Computed values

- MgZnSe₂ [No. 115], manganese at the zinc position, ordered phase of the alloy: DD-RSH-CAM (remark: this charge state isn't settled) dNN(Mn–Se) at q = +1 2.54 Å, magnitude of the Mn displacement from its lattice site for defect charge +1 0.02 Å, dNN(Mn–Se) at q = 0 2.56 Å, magnitude of the Mn displacement from its lattice site for defect charge 0 0.00 Å